First-principles data

formula & space group & system & theory & remark & defect formation enthalpy ΔH_f [eV] \\
\hline
Cd2HgZnS4 & P1 & neutral S vacancy (next to 1 Cd, 2 Hg and 1 Zn), 32-atom cell, from the pure elements & N12 & doubtful: it includes the strain energy of another functional's geometry & 1.7 \\